Within GFN1-xTB (tight binding), Al3InP4 (space group P-43m) is found to have a polycrystalline shear modulus in the Voigt-Reuss-Hill approximation of 29.83 GPa, a Young's modulus (Voigt–Reuss–Hill average) of 78.28 GPa, a ΔH_mix relative to AlP (F-43m) and InP (F-43m) of -133.0 meV per atom, a ν_H of 0.312, a Vickers hardness (empirical model) of 4.504 GPa and a v_L (polycrystal) of 6.104 km/s.